DFT results

* silanol-terminated SiO₂ (α-cristobalite, (101) face) with 4.9 single ≡Si–OH sites per nm², Sb atom (in C2H7NSSb; bonded to N and S, and to O of the surface) of the adsorbed product of the step O-Sb(NMe2)2* + H2S → O-Sb(NMe2)(SH)* + HNMe2 (earlier: Sb(NMe2)3 binds at O-H and loses NMe2 as HNMe2), at a coverage of 0.61/nm²: PBEsol ΔSCF on r²SCAN+rVV10 geometries (remark: its lab check passed, but had no case like this; its calibration, in a metal, may not carry over; the product may have lower forms; less sure, as electrons probably drifted into a level that the hole pulls down) E_B(Sb 3d5/2) (adsorbate-free surface E_vac = 0, calibrated to one experimental line) 535.85 eV